First-principles data

Crystal	Symmetry	Functional	Result
zinc cobalt fluoride (ZnCoF₆)	P-31c, trigonal	r2SCAN+U	V/N 11.0 Å³/atom
NSbZr₃	Cmcm, orthorhombic	r2SCAN	real dielectric function ε_1(633 nm) -2.7; Im(ε) at 633 nm 20